DFT results

* F6 Na1 Rb2 Rh1(1 1 0) slab (Fm-3m), slab thickness = 12.0 Å: HISS calculated E_g (direct) 5.299 eV